DFT results

Calculations on gaseous GaH(NMe2)2 (name: bis(dimethylamido)hydridogallium) with binary-encounter-Bethe (BEB) theory on Hartree-Fock orbitals with an ωB97M-V threshold (remark: not checked against measurements) yield a peak total electron-impact ionization cross section of 18.7 Å² and an electron energy at the peak of the ionization cross section of 76 eV.